First-principles data

amorphous Ge38As29Se33 | r²SCAN+rVV10 (remark: a learned potential made the glass; its conductivities tend to be high) | Cahill-Pohl minimum thermal conductivity at 300 K 0.39 W/(m K) | Cahill-Pohl minimum thermal conductivity at high temperature 0.40 W/(m K) | longitudinal speed of sound 2.99 km/s | transverse speed of sound 1.67 km/s